{"compound": "1T-SnS2", "system": "+0.8% (0001) biaxial strain", "method": "PBE+D3(BJ)", "remark": "doubtful", "ε_zz (z normal to the (0001) plane) [%]": -0.871}
{"compound": "wurtzite ZnO", "space_group": "P63mc", "system": "+2.4% (0001) biaxial strain", "method": "PBEsol", "ε_zz (z normal to the (0001) plane) [%]": -2.514}
{"compound": "Ti2AlN", "space_group": "P63/mmc", "system": "-0.5% biaxial strain in the (0001) plane", "method": "PBEsol", "ε_zz (z normal to the (0001) plane) [%]": 0.312}
{"compound": "ordered In0.5Al0.5N", "space_group": "R-3m", "system": "+1% (0001) biaxial strain", "method": "PBEsol", "ε_zz (z normal to the (0001) plane) [%]": -0.397}
{"compound": "InBPSb", "space_group": "R3m", "system": "+3% (0001) biaxial strain", "method": "PBEsol", "ε_zz (z normal to the (0001) plane) [%]": -1.143}
{"compound": "ZnSiN2", "space_group": "R-3m", "system": "+1.6% (0001) biaxial strain", "method": "PBEsol", "ε_zz (z normal to the (0001) plane) [%]": -0.639}
{"compound": "CaMg2N2", "space_group": "P-3m1", "system": "-1.6% biaxial strain in the (0001) plane", "method": "PBEsol", "ε_zz (z normal to the (0001) plane) [%]": 1.067}
{"compound": "wurtzite AlN", "system": "+3% (0001) biaxial strain", "method": "PBEsol", "ε_zz (z normal to the (0001) plane) [%]": -1.984}
{"compound": "ordered Sc0.5Al0.5N", "space_group": "P3m1", "system": "+1.6% (0001) biaxial strain", "method": "PBEsol", "ε_zz (z normal to the (0001) plane) [%]": -2.875}
{"compound": "ordered Mg0.5Zn0.5Se", "space_group": "R-3m", "system": "+2% (0001) biaxial strain", "method": "PBEsol", "ε_zz (z normal to the (0001) plane) [%]": -1.308}
{"compound": "w-InN", "system": "+4.5% (0001) biaxial strain", "method": "PBEsol", "ε_zz (z normal to the (0001) plane) [%]": -3.861}
{"compound": "magnesite (MgCO3)", "system": "+1% (0001) biaxial strain", "method": "PBEsol", "ε_zz (z normal to the (0001) plane) [%]": -0.789}
{"compound": "wurtzite ZnS", "system": "+3% (0001) biaxial strain", "method": "PBEsol", "ε_zz (z normal to the (0001) plane) [%]": -1.810}
{"compound": "kotulskite (PdTe)", "system": "+1.5% (0001) biaxial strain", "method": "PBEsol", "ε_zz (z normal to the (0001) plane) [%]": -1.385}
{"compound": "ordered Sn0.25Si0.75", "space_group": "P3m1", "system": "-1.6% (0001) biaxial strain", "method": "r2SCAN", "ε_zz (z normal to the (0001) plane) [%]": 0.535}